Ni<sub>2</sub>AgIn<sub>2</sub>, (0001) slab, about 10 Å thick (on the ordered crystal's own axes); HSE06; density of states N(E) averaged over approximately E<sub>F</sub> ± 0.2 eV: 0.413 states/eV per atom
LaNi2Zn5 [Immm]; BLYP; density of states N(E) averaged over approximately E<sub>F</sub> ± 0.2 eV: 0.533 states/eV per atom
TaW6 [I4/mmm], (001) surface, 11.1 Å film; r2SCAN+SOC; density of states N(E) averaged over approximately E<sub>F</sub> ± 0.2 eV: 0.826 states/eV per atom
CrNbCN [R3m], (11-20) facet, 4.6 Å film; r²SCAN; density of states N(E) averaged over approximately E<sub>F</sub> ± 0.2 eV: 0.434 states/eV per atom; spin polarization near the Fermi level: 36.50 %; largest local magnetic moment (spin contribution): 2.853 μ_B
Mg<sub>3</sub>Y<sub>3</sub>IrPt<sub>2</sub> [P-62m], (10-10) facet, 18.9 Å film; LDA; density of states N(E) averaged over approximately E<sub>F</sub> ± 0.2 eV: 0.681 states/eV per atom
Mg<sub>3</sub>ZnAl [C2/m], (110) facet, 4.2 Å film; HSE06 (remark: doubtful); density of states N(E) averaged over approximately E<sub>F</sub> ± 0.2 eV: 0.545 states/eV per atom
ScHf<sub>4</sub>Rh<sub>5</sub> [P4/mmm], (101) facet, 12.6 Å film; HSE12s; density of states N(E) averaged over approximately E<sub>F</sub> ± 0.2 eV: 0.567 states/eV per atom
NbW<sub>2</sub>Mo<sub>4</sub> [I4mm], (100) facet, 4.7 Å film; HSE06; density of states N(E) averaged over approximately E<sub>F</sub> ± 0.2 eV: 0.940 states/eV per atom
V [Im-3m]; PBEsol; density of states N(E) averaged over approximately E<sub>F</sub> ± 0.2 eV: 1.742 states/eV per atom; ⟨v<sub>F</sub>⟩: 4.067 10⁵ m/s
Mg6MnGa2 [P-62m], (10-10) surface, 13.9 Å film; vdW-DF-cx (remark: not the ground state); density of states N(E) averaged over approximately E<sub>F</sub> ± 0.2 eV: 0.637 states/eV per atom; largest local magnetic moment (spin contribution): 3.469 μ_B
RuIr<sub>2</sub>Co [I4/mmm], (100) facet, 3.7 Å film; HSE06; density of states N(E) averaged over approximately E<sub>F</sub> ± 0.2 eV: 0.591 states/eV per atom; spin polarization near the Fermi level: 13.31 %; largest local magnetic moment (spin contribution): 2.225 μ_B
PdNiSb [F-43m], (110) facet, 4.1 Å film; LDA; density of states N(E) averaged over approximately E<sub>F</sub> ± 0.2 eV: 0.788 states/eV per atom
Ti4Fe5Ga [P4/mmm], (101) surface, 8.6 Å film; PBEsol; density of states N(E) averaged over approximately E<sub>F</sub> ± 0.2 eV: 0.640 states/eV per atom; spin polarization near the Fermi level: -14.02 %; largest local magnetic moment (spin contribution): 2.605 μ_B
TaMnRuGa [F-43m], (110) facet, 8.5 Å film; LDA; density of states N(E) averaged over approximately E<sub>F</sub> ± 0.2 eV: 0.760 states/eV per atom; spin polarization near the Fermi level: -33.36 %; largest local magnetic moment (spin contribution): 2.659 μ_B
InBi<sub>2</sub>Te<sub>4</sub> [R-3m]; HSE06+D3(BJ); density of states N(E) averaged over approximately E<sub>F</sub> ± 0.2 eV: 0.428 states/eV per atom
In5AsSb4 [R-3m]; PBEsol; density of states N(E) averaged over approximately E<sub>F</sub> ± 0.2 eV: 0.594 states/eV per atom
AgAl [P4/mmm], (100) facet, 4.3 Å film; HSE06; density of states N(E) averaged over approximately E<sub>F</sub> ± 0.2 eV: 0.299 states/eV per atom
YZrB<sub>4</sub> [P6/mmm], (11-20) facet, 9.6 Å film; r²SCAN; density of states N(E) averaged over approximately E<sub>F</sub> ± 0.2 eV: 0.332 states/eV per atom
CoNi<sub>2</sub>Sn<sub>4</sub> [C2/m]; LDA; density of states N(E) averaged over approximately E<sub>F</sub> ± 0.2 eV: 0.579 states/eV per atom
In2Te [Cmcm], (010) surface, 12.9 Å film; r2SCAN+SOC; density of states N(E) averaged over approximately E<sub>F</sub> ± 0.2 eV: 0.337 states/eV per atom
Pd<sub>3</sub>Se<sub>4</sub> [C2/m], (110) facet, 10.9 Å film; r2SCAN+D3(BJ); density of states N(E) averaged over approximately E<sub>F</sub> ± 0.2 eV: 0.436 states/eV per atom
IrB, (11-20) slab, about 14 Å thick, with Ru for the outermost Ir; PBEsol; density of states N(E) averaged over approximately E<sub>F</sub> ± 0.2 eV: 0.446 states/eV per atom
LaNi<sub>2</sub>SbN [Cmcm], (100) facet, 5.6 Å film; HSE06; density of states N(E) averaged over approximately E<sub>F</sub> ± 0.2 eV: 0.307 states/eV per atom
TiTa [P4/nmm], (001) facet, 6.4 Å film; vdW-DF3-opt1; density of states N(E) averaged over approximately E<sub>F</sub> ± 0.2 eV: 1.167 states/eV per atom
ZrPdGe [P2<sub>1</sub>/m], (010) facet, 7.9 Å film; v2-sregTM; density of states N(E) averaged over approximately E<sub>F</sub> ± 0.2 eV: 0.604 states/eV per atom
VHf<sub>2</sub>TaC<sub>4</sub> [R-3m], (11-20) facet, 6.3 Å film; PBEsol; density of states N(E) averaged over approximately E<sub>F</sub> ± 0.2 eV: 0.377 states/eV per atom
Y<sub>3</sub>Sb<sub>2</sub>Te, (10-10) slab, about 11 Å thick ({211} on the underlying cubic axes); vdW-DF-cx; density of states N(E) averaged over approximately E<sub>F</sub> ± 0.2 eV: 0.691 states/eV per atom
VNiGa [P6<sub>3</sub>/mmc]; r2SCAN+SOC; density of states N(E) averaged over approximately E<sub>F</sub> ± 0.2 eV: 0.948 states/eV per atom
AuCu2In4 [C2/m], (100) surface, 3.6 Å film; HISS; density of states N(E) averaged over approximately E<sub>F</sub> ± 0.2 eV: 0.449 states/eV per atom
SrMg<sub>2</sub>PtGa [I4mm], (100) facet, 8.7 Å film; HISS+SOC; density of states N(E) averaged over approximately E<sub>F</sub> ± 0.2 eV: 0.448 states/eV per atom
Au<sub>9</sub>Sn [C2/m], (100) facet, 18.6 Å film; r²SCAN; density of states N(E) averaged over approximately E<sub>F</sub> ± 0.2 eV: 0.297 states/eV per atom
MgAg<sub>3</sub>In<sub>3</sub>, (0001) slab, about 11 Å thick (on the ordered crystal's own axes), with Sn for the outermost In; r²SCAN (remark: doubtful); density of states N(E) averaged over approximately E<sub>F</sub> ± 0.2 eV: 0.601 states/eV per atom